Formula	Space group	System	Theory	Remark	Result
bare ruthenium (0001) substrate	-	band of the antisymmetric deformation of CH3 bonded to C (4 modes per cell) at the reacting site before the step ZnEt* → Zn* + Et* (earlier: ZnEt2 dissociates at its bond to Et), 1.0 nm² per periodic cell	rev-vdW-DF2	not checked against measurements	IR intensity per cell with the field normal to the surface 2.0 km/mol
reactant complex of the gas-phase ligand exchange Sb(N(CH3)2)3 + SiH2Cl2 → Sb(N(CH3)2)2Cl + SiH2ClN(CH3)2	-	calculated as a singlet	ωB97X-D3(BJ)	-	entropy with respect to the infinitely separated reactants (298 K, 1 bar) -194.5 J/(mol K); overall charge on the first reactant's atoms by Hirshfeld (stockholder) partitioning 0.26 e
CH2CCHC on Ir(100)	-	-	rev-vdW-DF2	-	shortest adsorbate-to-substrate C–Ir bond distance 1.97 angstrom; maximum C-C bond length within the adsorbate 1.48 angstrom; longest C-H bond length in the adsorbate 1.11 angstrom
adsorbate-free Mo(110) surface	-	ordered monolayer of the alcohol C10H5F17O (R-OH → RO* + ½ H2, R = 1H,1H,2H,2H-perfluorodecyl), areal density 3.58 nm⁻², 1-molecule supercell	optB88-vdW on rev-vdW-DF2 geometries	not checked against measurements	monolayer formation energy per molecule from the uncoated substrate and the vapor (negative values favorable) -2.90 eV
α-cristobalite SiO2(101) with 4.9 single silanols per nm²	-	band of the symmetric C-H stretch of CH3 bonded to C (mixed with the symmetric C-H stretch of CH2 bonded to C and N; 2 modes per cell) at the reacting site after the step O-SiMe3* + SiH2(NEt2)2 → O-SiH2(NEt2)* + SiMe3(NEt2) (earlier: SiMe3(NMe2) binds at O-H and loses NMe2 as HNMe2), 1.6 nm² cell	DFT (PBEsol)	such values missed their lab check in r2SCAN+rVV10; the product may have lower forms	ω_harm (intensity-weighted mean) 2952 cm-1
AlN(0001), with three F for every four top Al atoms, after replacing 2.0 N per nm² by 3 F each	-	1.00 nm² cell	r²SCAN+rVV10	a rebuilt layer, which a real surface needn't reach; the polar slab has an unscreened field	avg. Bader partial charge, added F on 2 Al -0.90 e; average F–Al distance for added F with 2 bonded Al neighbours 1.934 angstrom
bare Cu(100) slab	-	surface Cu atom (bonded to 8 Cu, and to N of the adsorbate; 0.1 Å above the adsorbate-free surface's top heavy atom) beside intact adsorbed aniline, coverage 0.99 × 10¹⁴ cm⁻²	RPBE ΔSCF on r²SCAN+rVV10 geometries	its lab check passed, but had no case like this	Cu 2p3/2 binding energy (referenced to the Fermi level, calibrated to one measured line) 932.49 eV; Cu 2p3/2 chemical shift referenced to the substrate's own Cu 2p3/2 line -0.32 eV
bare InP(110)	-	reaction TiCl4 → TiCl3* + Cl* (dissociative adsorption), 1.47 nm² cell	r²SCAN+rVV10	this method missed its lab check on barriers	Ea from the adsorbed state 0.19 eV; transition state energy with respect to the isolated reactants -1.05 eV; reverse reaction barrier 0.24 eV; ΔE‡_overall, largest rise from any state to a subsequent one 0.19 eV
hydroxylated monoclinic HfO2(001) slab carrying 7.6 bridging OH groups per square nanometer	-	band of the antisymmetric Hf-O stretch of OH bonded to two Hf (mixed with the symmetric Hf-O stretch of OH bonded to two Hf; 2 modes per cell) at the reacting site before the step O-H* + HfCl4 → O-HfCl3* + HCl, 1.1 nm² per periodic cell	rev-vdW-DF2	-	d_avg of the bonds involved in the stretching mode 2.154 angstrom
OH-terminated 4H-SiC(0001) (one OH per surface Si atom)	-	band of the torsion of OH bonded to Si (mixed with the bend of OH bonded to Hf and Si; one mode per cell) at the reacting site after the step O-H* + HfCl4 → O-HfCl3* + HCl, 1.0 nm² per periodic cell	r²SCAN+rVV10	an idealized termination; the product may have lower forms	harmonic vibrational frequency 643 cm-1
slab of Si(110) whose top-layer atoms are each capped with one H	-	etch step (*Si)(*SiH)Si(OH)2 + H2O(g) + H2O(g) → (*Si)Si(OH)3 + *SiH2 + H2O(g) (H2O breaking the Si-Si chain bond, with a second H2O as the proton's relay; once the site has reacted with 1 H2O), A_cell = 1.25 nm²	RPBE//r²SCAN+rVV10	r2SCAN+rVV10 missed its lab check on barriers	Ea (from the adsorbed state) 2.33 eV; barrier height relative to the separated reactants 1.91 eV; energy barrier for the back reaction from the adsorbed product complex 1.37 eV
indium gallium oxide (amorphous, 2 In per 1 Ga)	-	O atom (bonded to 3 In; 3.80 Å from the defect) at interstitial H (charge -1; as a hydroxyl; nearest metals In at 2.8 Å, In at 2.8 Å, In at 3.0 Å, In at 3.0 Å and In at 3.2 Å)	DFT (r2SCAN)	such values missed their lab check; a learned potential made the glass; metals trap two of the electrons, and in HSE06 such forms are almost never as stable as charge +1; includes a lasting rearrangement of the glass	¹⁷O quadrupole coupling constant (C_Q) 4.33 MHz; asymmetry parameter of the nuclear quadrupole interaction 0.72
hexagonal BN	-	carbon dopant on a nitrogen site next to an oxygen dopant on a nitrogen site, at the measured lattice, charge +1, spin 1/2, about Cs symmetry, nucleus: B with 2 N at 1.43 to 1.44 Å and 1 C at 1.51 Å, 1.51 Å from the atom with the most spin	hybrid DFT (HSE06)	-	CQ(¹¹B) 4.13 MHz; nuclear quadrupole coupling asymmetry η 0.23; local spin population from Voronoi analysis 0.028 electrons; s-projected spin magnetization within the atom's PAW sphere -0.004 electrons; net p-electron spin within the atom's projector augmented-wave sphere 0.001 electrons
bare tungsten (110) substrate	-	band of the bend of CH bonded to two C and two W (mixed with the C-C stretch of CH bonded to two C and W; one mode per cell) at the reacting site after the step aniline → NHPh* + H* (aniline dissociates at a bond to H), 1.1 nm² per periodic cell	rev-vdW-DF2	such values missed their lab check in r2SCAN+rVV10; the product may have lower forms	harmonic vibrational frequency 825 cm-1
amorphous InGaZnO_x (In/Ga/Zn molar ratio 2/3/1)	-	O atom (bonded to 1 In, 1 Ga and 2 Zn; 2.80 Å from the defect) at an O vacancy (charge +2; the missing O was bonded to 2 In, 1 Ga and 1 Zn; nearest metals In at 2.1 Å, Ga at 2.2 Å, In at 2.3 Å, Zn at 2.6 Å and In at 3.2 Å)	DFT (r2SCAN)	not checked against measurements; a learned potential made the glass; without the cell's charged background, about 0.2 eV higher per unit of positive charge; with the core hole its sign may differ	O 1s binding energy shift without final-state effects, relative to the O average in the defect-free film 0.18 eV; initial-state O 1s core-level binding energy shift relative to the same atom in the defect-free structure 0.29 eV
gallium zinc oxide (amorphous, 5 Ga per 1 Zn)	-	O atom (bonded to 3 Ga; 2.64 Å from the defect) at interstitial H (charge -1; as H on metal; nearest metals Ga at 1.6 Å, Ga at 2.1 Å, Ga at 2.5 Å, Ga at 3.0 Å and Ga at 3.7 Å)	HSE06 on r²SCAN geometries	such values missed their lab check; a learned potential made the glass; usually not the lowest form at this charge; includes a lasting rearrangement of the glass; the sign means little, as η is near 1	¹⁷O quadrupole coupling constant (C_Q) -4.77 MHz
amorphous InGaZnO_x (In/Ga/Zn molar ratio 2/1/1)	-	Ga atom (bonded to 5 O; 2.57 Å from the defect) at interstitial H (charge +1; as a hydroxyl; nearest metals Ga at 2.4 Å, Ga at 2.6 Å, Ga at 2.8 Å, In at 3.1 Å and Zn at 3.1 Å)	HSE06 on r²SCAN geometries	such values missed their lab check; a learned potential made the glass	⁷¹Ga quadrupolar coupling constant C_Q 9.1 MHz
the reaction Si2H6* + Cl* → SiH3SiH2* + HCl* on Si-terminated NbSi2(10-12) precovered with 9.1 Cl per nm²	-	1.53 nm² cell	rev-vdW-DF2	not checked against measurements; the surface itself rearranges; the layer rearranges into a lower form than its reference; an adsorbed state may be short-lived; it may split as it lands; the layer rearranges into a higher form than its reference, and a lower one may exist; the layer has a lower arrangement that the search missed; the search may have missed a lower arrangement of the layer; may include a further rebuilding of the surface	reaction energy with each species adsorbed separately 1.11 eV
hydroxylated w-ZnO(0001) with a bridging OH coverage of 5.6 nm⁻²	-	I atom (bonded to Si; accepting an H bond from O) of intact adsorbed SiH2I2, coverage 0.92 × 10¹⁴ cm⁻²	PBEsol ΔSCF on r²SCAN+rVV10 geometries	not checked against measurements; the slab has an unscreened polarization field; at best metastable, as a reacted form is lower; a bond of the surface opens	I 3d5/2 BE shift (reference: I attached to Si in SiH2I2 vapor) -4.73 eV
CO adsorbed on Si-terminated ZrSi2(021) (axes c < a < b)	-	-	r²SCAN+rVV10//rev-vdW-DF2	the same calculation in rev-vdW-DF2 missed its lab check on binding energies	harmonic Gibbs free energy of adsorption at 10 Pa and 200 °C 0.01 eV; harmonic Gibbs free energy of adsorption at 10 Pa and 300 °C 0.24 eV; harmonic Gibbs free energy of adsorption at 10 Pa and 400 °C 0.46 eV
ordered AlSb0.125As0.875	F-43m	rhenium dopant on an aluminum site, ordered alloy, 16e site, first shell of 3 As and 1 Sb atoms, mean neighbour distance 2.49 Å	DFT (r2SCAN)	this charge state isn't settled	net atomic charge of Re from Bader analysis, defect charge state +1 0.37 e
bare Ta(110)	-	ordered monolayer of the carboxylic acid C7HF5O2 (R-COOH → RCOO* + ½ H2, R = pentafluorophenyl), 3.72 molecules per nm², 2 per cell	BEEF-vdW on rev-vdW-DF2 geometries	this kind of calculation missed its lab check; such changes were mostly too negative; a carboxylate has bent over, and binds through its carbon too	coating-induced work function change 0.22 eV
intermetallic Ni2Al3	P-3m1	cleavage along the (01-12) plane, Ni2Al3-type, both surfaces terminated by Ni and Al, cut at an interlayer spacing of 1.83 Å	DFT (r2SCAN)	the indices depend on the axes' setting, which may be turned 180° about c from the usual one	energy per unit area to pull the two half-crystals rigidly apart by 0.15 Å 0.117 J m⁻²; energy per unit area to pull the two half-crystals rigidly apart by 0.3 Å 0.404 J m⁻²; energy per unit area to pull the two half-crystals rigidly apart by 0.45 Å 0.786 J m⁻²; energy per unit area to pull the two half-crystals rigidly apart by 0.6 Å 1.205 J m⁻²; energy per unit area to pull the two half-crystals rigidly apart by 0.8 Å 1.758 J m⁻²; energy per unit area to pull the two half-crystals rigidly apart by 1.05 Å 2.377 J m⁻²
N on Si's site near the interface of pseudomorphic Si0.75Ge0.25 on Si(001)	-	d = 3.7 Å into Si from interface 1, 4 bonded Si neighbours	hybrid DFT (HSE06)	one site in one model; this method missed its lab check	thermodynamic transition level ε(0/-1) relative to the Si valence band maximum 0.88 eV; energy from the 0/-1 defect level up to the conduction band minimum of silicon 0.24 eV
titanium silicide (TiSi2)	Fddd	S randomly substituted for Si, 18% of Si sites, equivalent to 11.9 per 100 total lattice sites	r²SCAN on PBEsol geometries	-	DOS at EF 0.37 states/(eV atom)
gallium zinc oxide (amorphous, 1 Ga per 2 Zn)	-	Ga atom (neighbours O at 1.84, 1.86 and 1.89 Å; H at 1.56 Å; nearest metal Zn at 2.77 Å; 1.56 Å from the defect) at an O vacancy with one H 3.8 Å away (charge -1; as H on metal; the missing O was bonded to 2 Ga and 1 Zn; the metals nearest to the vacant site are Zn at 1.7 Å, Ga at 1.8 Å, Zn at 2.1 Å, Zn at 2.4 Å and Zn at 2.8 Å)	DFT (r2SCAN)	not checked against measurements; a learned potential made the glass; metals trap two of the electrons, and in HSE06 such forms are almost never as stable as charge +1; without the cell's charged background, about 0.2 eV higher per unit of positive charge; with the core hole its sign may differ	Ga 1s binding energy shift without final-state effects, relative to the Ga average in the defect-free film -0.20 eV; initial-state Ga 1s core-level binding energy shift relative to the same atom in the defect-free structure -0.10 eV
a single Bi adatom on monolayer 1T-PtSe2	-	-	DFT (PBEsol)	the same calculation in r2SCAN+rVV10 missed its lab check on metal adatoms; a closer site of lower spin may have been missed	ΔE_ads from the free atom (negative = exothermic) -0.874 eV
gaseous Hf(OMe)4(SMe2)⁻	-	doublet, in loosely held pieces, anion of: (dimethyl sulfide)tetramethoxohafnium	ωB97X-D3(BJ)	-	shortest d(Hf–O) 1.984 angstrom; distance between Hf and S 2.577 angstrom
amorphous InGaZnO_x (In/Ga/Zn molar ratio 1/4/1)	-	Ga atom (bonded to 4 O at 1.81 to 1.89 Å) (the 3rd highest in coupling of 4 such), quenched structure 3, no defects	r²SCAN with semicore states	such values missed their lab check; a learned potential made the glass	⁷¹Ga quadrupolar coupling constant C_Q 14.9 MHz
CH2C(O)O on Rh(100)	-	-	RPBE//rev-vdW-DF2	the same calculation in rev-vdW-DF2 missed its lab check	ΔEf (vs. CH4(g), H2O(g), H2(g)) 3.25 eV
gas-phase reaction of Al(CH3)2Cl with CH3C(O)OH to form Al(CH3C(O)O)(CH3)2 by proton transfer and HCl elimination	-	-	ωB97X-D3(BJ)	-	molar activation entropy from infinitely separated reactants along the singlet reaction path at 1 bar and 298 K -170.3 J/(mol K); ΔZPE‡ (singlet, relative to separated reactants) -6.3 kJ mol⁻¹
OsSi	Pm-3m	free-standing 0.83 nm thick (110) film, 4 atomic layers, 300 K, current along [001]	PBEsol on rescaled r²SCAN geometries	not checked against measurements	ballistic conductance per unit width at E − EF = -0.2 eV 8.59 G₀/nm; ballistic conductance per unit width at E − EF = -0.1 eV 8.01 G₀/nm; ballistic conductance per unit width at E − EF = +0.1 eV 8.76 G₀/nm; ballistic conductance per unit width at E − EF = +0.2 eV 8.31 G₀/nm